At the LAK level, Sr2MnReO6 (Fm-3m) (remark: doubtful) shows a calculated band gap of 0.00 eV.